DFT-PBEsol predicts that HgAs2 (Pna21) has a CBM effective mass of 0.09 m₀. AK13 predicts that Y₄ScAlN₆ (C2/m) has a CBM effective mass of 0.34 m₀. DFT-PBEsol predicts that AcAgOSe (P4/nmm) has a CBM effective mass of 0.17 m₀. r²SCAN+D3(BJ) gives Al2PAsO8 (Cmmm) a CBM effective mass of 0.40 m₀. r²SCAN+D3(BJ) gives Al4SnSiSe2 (I-4) a CBM effective mass of 0.35 m₀. WC gives In4AlP5 (I-4m2) a CBM effective mass of 0.09 m₀. DFT-r2SCAN predicts that Sr2ZnTe2F2 (P-4m2) has a CBM effective mass of 0.26 m₀. DFT-r2SCAN gives ordered Rb₂Se₀.₅S₂.₅ (Cm) a CBM effective mass of 0.61 m₀. DFT-PBEsol predicts that Rb₃K₃Te₂SSe₃ (R3) has a CBM effective mass of 0.31 m₀. DFT-PBEsol predicts that Cs₂SrGe₂Se₂S₂ (C2/m) has a CBM effective mass of 0.30 m₀. M11-L gives Ca2AlAsO6 (Fm-3m) a CBM effective mass of 0.32 m₀. optB86b-vdW gives Bi₃SbS₄Te₂ (Pm) (remark: doubtful) a CBM effective mass of 0.17 m₀. DFT-PBEsol gives AgBSeS (Cc) a CBM effective mass of 0.65 m₀. DFT-PBEsol gives Al₂Ga₃BP₆ (Pmm2) a CBM effective mass of 0.34 m₀. optB88-vdW gives Li₆S₂Se (I4/mmm) (remark: doubtful) a CBM effective mass of 0.42 m₀. DFT-r2SCAN predicts that Sc₃In₂YN₆ (P3̄m1) has a CBM effective mass of 0.53 m₀. AM05 gives Sr2Ca4Te5Se (C2/m) (remark: doubtful) a CBM effective mass of 0.36 m₀. DFT-r2SCAN predicts that KNa₂POS₃ (Cm) (remark: doubtful) has a CBM effective mass of 1.57 m₀. r²SCAN-L gives BiFeB₂O₆ (R3̄) (remark: not the ground state; doubtful) a CBM effective mass of 2.56 m₀. HISS predicts that Pb2Zn3STe4 (R3m) has a CBM effective mass of 0.68 m₀. r²SCAN+D3(BJ) gives MgCdZn2Se4 (Amm2) a CBM effective mass of 0.14 m₀. DFT-PBEsol gives Sr2YInAg2Se6 (Cm) a CBM effective mass of 0.12 m₀. DFT (LDA) gives AlGaP₂Te₆Se₂ (P1) a CBM effective mass of 0.54 m₀. DFT-PBEsol gives PbB2GeO6 (R-3) a CBM effective mass of 0.57 m₀. DFT-PBEsol gives SrAg2Se2 (P-3m1) a CBM effective mass of 0.07 m₀. DFT-PBEsol gives Ga₃Al₂As₄Sb (Imm2) a CBM effective mass of 0.05 m₀. HLE16 gives K2TiCl2I4 (C2/m) (remark: doubtful) a CBM effective mass of 2.83 m₀. DFT-r2SCAN gives Al₂PNbO₈ (Cmmm) a CBM effective mass of 1.06 m₀. DFT-PBEsol gives ordered SrAs₀.₂₅P₂.₇₅ (P1) (remark: doubtful) a CBM effective mass of 0.54 m₀. DFT-r2SCAN predicts that Ag2AlBSe4 (I-4) has a CBM effective mass of 0.16 m₀. HLE17 predicts that MgHgS2 (R-3m) has a CBM effective mass of 0.29 m₀. TASK gives Ag₂GaBO₄ (I4̄) a CBM effective mass of 0.35 m₀.